First-principles data

formula & space group & functional & average distance from the In site to its 14 nearest neighbors [Å] \\
\hline
Ni5InCu4Bi2 & Cm & DFT-PBEsol & 2.782 \\